First-principles data

a-InGaZnO₄ cooled at a rate of 3 × 10¹² K/s, 12 O atoms (those within 4 Å of the defect) at an O vacancy (charge +2; the missing O was bonded to 3 In and 1 Zn; nearest metals In at 2.2 Å, In at 2.3 Å, In at 2.6 Å, Zn at 2.7 Å and Ga at 3.1 Å) | r²SCAN (remark: not checked against measurements; a learned potential made the glass; without the cell's charged background, about 0.2 eV higher per unit of positive charge) | mean O 1s binding energy shift in the initial-state approximation, relative to the same atoms without the defect: 0.40 eV